Computed values

| formula | case | functional | remark | largest O displacement magnitude u_max from ideal positions [Å] |
|---|---|---|---|---|
| perovskite SrTiO3 with 4 Ca for Sr in 8 formula units | one quasi-random cell, (111) film clamped to the lattice of SrRuO3, space group P1 | r2SCAN+rVV10 | not checked against measurements | 0.40 |
| perovskite-type BaTiO3/BaSnO3 superlattice with (001) interfaces | 3 and 1 cation planes in turn, stress-free, space group Amm2 | r2SCAN+rVV10 | not checked against measurements | 0.10 |
| lanthanum- and tungsten-doped TiO2 anatase (2 La and 1 W in place of titanium in 16 formula units) | lowest arrangement found, stress-free, space group P1 | r2SCAN+rVV10 | not checked against measurements | 0.91 |
| perovskite-type SrTiO3/SrZrO3 superlattice with (001) interfaces | 1 and 3 cation planes in turn, stress-free, space group Pc | r2SCAN+rVV10 | not checked against measurements | 0.54 |